CoMn3Te4 (C2/m) by DFT (PBE) => average distance from the Co site to its 8 nearest neighbors 2.793 Å